Task: estimate the HSEsol result for Pb8SeS5Te2 (Fmm2) (remark: doubtful: it includes the strain energy of another functional's geometry).
Answer: enthalpy of mixing ΔH_mix from the Fmmm end members Pb₄Se₃Te and Pb₄S₃Te 1.871 meV atom⁻¹

Task: estimate the PET-OMat-S (machine-learned potential) result for Pb₈SSe₅Te₂ (F222) (remark: doubtful: the cell's symmetry or starting geometry may have kept it from a lower structure).
Answer: enthalpy of mixing ΔH_mix from the Fmmm end members Pb₄Se₃Te and Pb₄S₃Te 3.396 meV atom⁻¹